Calculated properties

monoclinic V2Cr2C3 (space group C2/m); MACE-MPA-0 (machine-learned potential); lowest optical phonon at the zone centre (negative if imaginary) 210.0 cm⁻¹
trigonal PbMn2F6 (space group P-31m); DFT-PBEsol; lowest optical phonon at the zone centre (negative if imaginary) 65.34 cm⁻¹
FePd2Au (space group R-3m); EAM (force field); lowest optical phonon at the zone centre (negative if imaginary) 53.62 cm⁻¹
monoclinic Cs3KO8 (space group C2); DFT-r2SCAN; lowest optical phonon at the zone centre (negative if imaginary) 51.43 cm⁻¹
cubic FeCo4Pt (space group F-43m); MACE-MPA-0 (machine-learned potential); lowest optical phonon at the zone centre (negative if imaginary) 64.03 cm⁻¹
hexagonal SrAgAl (space group P-62m); PET-MAD-S 1.6 (machine-learned potential); lowest optical phonon at the zone centre (negative if imaginary) 51.22 cm⁻¹
monoclinic Ta3SnGe5 (space group C2); MACE-MPA-0 (machine-learned potential); lowest optical phonon at the zone centre (negative if imaginary) 87.73 cm⁻¹
tetragonal Rh3Mg2In (space group P4/mmm); SevenNet-0 (machine-learned potential); lowest optical phonon at the zone centre (negative if imaginary) 86.94 cm⁻¹
tetragonal ZrFePd2 (space group I4/mmm); DFT-HSE06; lowest optical phonon at the zone centre (negative if imaginary) 120.8 cm⁻¹
SrIrRu (space group Imma); SevenNet-0 (machine-learned potential); lowest optical phonon at the zone centre (negative if imaginary) -155.1 cm⁻¹
rhombohedral CsRbO8BrCl (space group R3m); MACE-MPA-0+D3(BJ) (machine-learned potential); lowest optical phonon at the zone centre (negative if imaginary) 27.70 cm⁻¹
C10H8BrSb3O2 (space group P21/m); rVV10; lowest optical phonon at the zone centre (negative if imaginary) -195.0 cm⁻¹
MgLi3 (space group Pm-3m), on the lattice of MgGa3; PET-OMat-S (machine-learned potential); lowest optical phonon at the zone centre (negative if imaginary) 215.3 cm⁻¹
orthorhombic TaW2B4 (space group Immm); DFT-PBEsol; lowest optical phonon at the zone centre (negative if imaginary) 130.7 cm⁻¹; reflectance at 589 nm 68.36 %; refractive index at 589 nm 2.690; refractive index at 193 nm 2.192
monoclinic CaOF (space group C2/m); DFT-PBEsol; lowest optical phonon at the zone centre (negative if imaginary) 145.1 cm⁻¹; mean electronic relative permittivity 2.752; long-wavelength refractive index (mean over directions) 1.659
Ru8Cu (space group I4/mmm); DFT-PBEsol; lowest optical phonon at the zone centre (negative if imaginary) 143.4 cm⁻¹
monoclinic BaSrZr3O8 (space group Cm); DFT-PBEsol; lowest optical phonon at the zone centre (negative if imaginary) 98.62 cm⁻¹; mean electronic relative permittivity 4.021; long-wavelength refractive index (mean over directions) 2.005
Mg5Se4Te (space group I4/mmm); MACE-MPA-0 (machine-learned potential); lowest optical phonon at the zone centre (negative if imaginary) 50.48 cm⁻¹
monoclinic HfSn2S4Se2 (space group C2/m); PET-MAD-S 1.6+D3(BJ) (machine-learned potential); lowest optical phonon at the zone centre (negative if imaginary) 41.59 cm⁻¹
V2Rh3Pt (space group Cmmm); MACE-MPA-0 (machine-learned potential); lowest optical phonon at the zone centre (negative if imaginary) 93.99 cm⁻¹
PdS (space group P63/mmc), -2% biaxial strain in the (0001) plane; DFT-r2SCAN; lowest optical phonon at the zone centre (negative if imaginary) 96.56 cm⁻¹
trigonal Mg2NiO3 (space group P-3m1); rigid-ion Morse (force field); lowest optical phonon at the zone centre (negative if imaginary) 168.4 cm⁻¹
cubic ZrPdAuIn (space group F-43m); MACE-MPA-0 (machine-learned potential); lowest optical phonon at the zone centre (negative if imaginary) 74.93 cm⁻¹
tetragonal Ba7AlBi2O2 (space group I4/mmm); MACE-MPA-0 (machine-learned potential); lowest optical phonon at the zone centre (negative if imaginary) 27.33 cm⁻¹